{"formula": "Zr2Ag", "sg": "I4/mmm", "xc": "RPA on RPBE's orbitals, for r2SCAN+rVV10's lowest face", "E_surf (RPA) [J/m²]": 1.59}
{"formula": "CHf2Tl MAX phase", "xc": "RPA on RPBE's orbitals, for r2SCAN's lowest face", "E_surf (RPA) [J/m²]": 1.93}
{"formula": "ilmenite-type GeO3Zn", "xc": "RPA on RPBE's orbitals, for r2SCAN's lowest face", "E_surf (RPA) [J/m²]": 0.60}
{"formula": "B2 CuY", "xc": "RPA on RPBE's orbitals, for r2SCAN+rVV10's lowest face", "E_surf (RPA) [J/m²]": 1.35}
{"formula": "CaB6", "sg": "Pm-3m", "xc": "RPA on RPBE's orbitals, for r2SCAN's lowest face", "E_surf (RPA) [J/m²]": 2.22}
{"formula": "D022 Al3Nb", "xc": "RPA on RPBE's orbitals, for r2SCAN+rVV10's lowest face", "E_surf (RPA) [J/m²]": 1.92}
{"formula": "Al2BLaRu2", "sg": "P4/mmm, No. 123", "xc": "RPA on RPBE's orbitals, for r2SCAN's lowest face", "E_surf (RPA) [J/m²]": 1.62}
{"formula": "B2 RuSi", "xc": "RPA on RPBE's orbitals, for r2SCAN+rVV10's lowest face", "E_surf (RPA) [J/m²]": 1.99}